Simulation summary

Ti2RuFeO6 (space group R3); AM05; net spin moment: 0.40 Bohr magnetons per atom